At the RPBE//r2SCAN+rVV10 level, the etch step (*O)3SiF + HF(g) + H2O(g) → (*O)2SiF2 + *OH + H2O(g) (HF breaking the Si-O back bond, with H2O as the proton's relay) on α-quartz SiO2(10-10) with 7.6 vicinal silanols per nm² (simulation cell with a 1.31 nm² cross-section parallel to the surface) (remark: not checked against measurements; the reference surface relaxed to a lower form) shows a ΔE_co-ads of the two molecules prior to reaction (negative means binding) of -0.80 eV, a net reaction energy including product desorption, relative to the separated reactants of 0.74 eV, a reaction energy from the separated reactants to the separated products, at the best site found of -0.09 eV and a reaction energy from the separated reactants to the adsorbed products, before desorption of 0.68 eV.